Q: What does G₀W₀@r²SCAN give for cubic In4PS8 (space group F-43m, #216)?
A: The G0W0 band narrowing at the Fermi level (r2SCAN starting point) is -19 %, the occupied quasiparticle bandwidth from one-shot GW on r2SCAN is 7.03 eV and the quasiparticle renormalization factor Z at E_F from G₀W₀ on top of r²SCAN is 0.66.

Task: estimate the G₀W₀@r²SCAN result for C14 HfAl2.
Answer: G0W0 band narrowing at the Fermi level (r2SCAN starting point) 3 %, occupied quasiparticle bandwidth from one-shot GW on r2SCAN 10.82 eV and quasiparticle renormalization factor Z at E_F from G₀W₀ on top of r²SCAN 0.724

Task: estimate the G₀W₀@r²SCAN result for trigonal lithium zirconium telluride (LiZr3Te6) (space group P-31m, #162).
Answer: G0W0 band narrowing at the Fermi level (r2SCAN starting point) -6 %, occupied quasiparticle bandwidth from one-shot GW on r2SCAN 5.48 eV and quasiparticle renormalization factor Z at E_F from G₀W₀ on top of r²SCAN 0.66

Q: What does G₀W₀@r²SCAN give for RbNb4O5F (space group P4/mmm)?
A: The G0W0 band narrowing at the Fermi level (r2SCAN starting point) is -2 %, the occupied quasiparticle bandwidth from one-shot GW on r2SCAN is 8.85 eV and the quasiparticle renormalization factor Z at E_F from G₀W₀ on top of r²SCAN is 0.636.

Q: What does G₀W₀@r²SCAN give for cubic Li2HgBi intermetallic (space group F-43m, #216)?
A: The G0W0 band narrowing at the Fermi level (r2SCAN starting point) is 1 %, the occupied quasiparticle bandwidth from one-shot GW on r2SCAN is 6.15 eV and the quasiparticle renormalization factor Z at E_F from G₀W₀ on top of r²SCAN is 0.727.

Task: estimate the G₀W₀@r²SCAN result for orthorhombic barium niobium oxide (Ba4Nb14O23) (space group Cmmm, #65).
Answer: G0W0 band narrowing at the Fermi level (r2SCAN starting point) -4 %, occupied quasiparticle bandwidth from one-shot GW on r2SCAN 8.74 eV and quasiparticle renormalization factor Z at E_F from G₀W₀ on top of r²SCAN 0.654

Q: What does G₀W₀@r²SCAN give for tetragonal potassium lead sulfide (KPb4S5) (space group I4/m, #87)?
A: The G0W0 band narrowing at the Fermi level (r2SCAN starting point) is -2 %, the occupied quasiparticle bandwidth from one-shot GW on r2SCAN is 4.56 eV and the quasiparticle renormalization factor Z at E_F from G₀W₀ on top of r²SCAN is 0.669.

Task: estimate the G₀W₀@r²SCAN result for trigonal bismuth indium telluride (Bi4InTe7) (space group P-3m1, #164).
Answer: G0W0 band narrowing at the Fermi level (r2SCAN starting point) -7 %, occupied quasiparticle bandwidth from one-shot GW on r2SCAN 6.04 eV and quasiparticle renormalization factor Z at E_F from G₀W₀ on top of r²SCAN 0.745

Task: estimate the G₀W₀@r²SCAN result for BiSb4S8 (space group F-43m).
Answer: G0W0 band narrowing at the Fermi level (r2SCAN starting point) -7 %, occupied quasiparticle bandwidth from one-shot GW on r2SCAN 5.48 eV and quasiparticle renormalization factor Z at E_F from G₀W₀ on top of r²SCAN 0.645

Q: What does G₀W₀@r²SCAN give for LiHf4Te8 (space group C2/m)?
A: The G0W0 band narrowing at the Fermi level (r2SCAN starting point) is -12 %, the occupied quasiparticle bandwidth from one-shot GW on r2SCAN is 5.97 eV and the quasiparticle renormalization factor Z at E_F from G₀W₀ on top of r²SCAN is 0.676.

Q: What does G₀W₀@r²SCAN give for Pb4InTe5 (space group I4/mmm)?
A: The G0W0 band narrowing at the Fermi level (r2SCAN starting point) is -5 %, the occupied quasiparticle bandwidth from one-shot GW on r2SCAN is 5.94 eV and the quasiparticle renormalization factor Z at E_F from G₀W₀ on top of r²SCAN is 0.732.

Task: estimate the G₀W₀@r²SCAN result for WC-type HfS (space group P-6m2).
Answer: G0W0 band narrowing at the Fermi level (r2SCAN starting point) -6 %, occupied quasiparticle bandwidth from one-shot GW on r2SCAN 3.33 eV and quasiparticle renormalization factor Z at E_F from G₀W₀ on top of r²SCAN 0.731